Simulation summary

At the r2SCAN+rVV10 level, an unsupported (101) nanosheet comprising 8 cationic layers of orthorhombic Pca21-Hf0.5Zr0.5O2 (P ∥ c, alternating Hf/Zr planes, 1 NH3(ads)/37 Å² on each face) (remark: not checked against measurements; it may have no barrier to the lower form; only metastable) shows a change from the bulk in the spacing between cation layers 1 and 2 (counted from the polarization's positive face) of -17.9 %, a change from the bulk in the spacing between cation layers 2 and 3 (counted from the polarization's positive face) of 7.2 %, a change from the bulk in the spacing between cation layers 3 and 4 (counted from the polarization's positive face) of -1.7 %, a change from the bulk in the spacing between cation layers 4 and 5 (counted from the polarization's positive face) of 2.2 %, a change from the bulk in the spacing between cation layers 5 and 6 (counted from the polarization's positive face) of 0.4 % and a change from the bulk in the spacing between cation layers 6 and 7 (counted from the polarization's positive face) of 5.2 %.

According to r2SCAN+rVV10, a free-standing (001)-cut membrane of rutile-structured TiO2 (P42/mnm) comprising 10 cationic layers (p(2×2), both faces with 2 O replaced by 2 Cl apiece, per 84 Å² cell) (remark: not checked against measurements) has a change from the bulk in the spacing between cation layers 1 and 2 (counted from the surface, mean of both faces) of -19.9 %, a change from the bulk in the spacing between cation layers 2 and 3 (counted from the surface, mean of both faces) of 17.4 %, a change from the bulk in the spacing between cation layers 3 and 4 (counted from the surface, mean of both faces) of -13.2 %, a change from the bulk in the spacing between cation layers 4 and 5 (counted from the surface, mean of both faces) of 12.6 % and a change from the bulk in the spacing between cation layers 5 and 6 (counted from the surface, mean of both faces) of -11.5 %.

At the r2SCAN+rVV10 level, a free-standing (111) film of 5 cation layers cut from cubic (Fm-3m) HfO2 (with 4 H2O taken up on each face per 44 Å² cell) (remark: not checked against measurements; the film left that phase as it relaxed, and what it became depends on the search) shows a change from the bulk in the spacing between cation layers 1 and 2 (counted from the surface, mean of both faces) of 4.6 % and a change from the bulk in the spacing between cation layers 2 and 3 (counted from the surface, mean of both faces) of 3.5 %.